Calculated properties

Gold at the aluminum position in ordered In0.75Al0.25As (space group P-43m) (ordered phase of the alloy, optimal growth conditions for incorporation, chemical potentials of 0 eV (Au) and -1.19 eV (Al) relative to their elemental references) was studied in r2SCAN+rVV10 with HSE06 band edges (remark: the defect may not keep this charge in a larger cell; not checked against measurements), where its defect formation energy at the valence band maximum (q = +3) equals 2.29 eV and its defect formation energy at the valence band maximum (q = +2) equals 1.66 eV.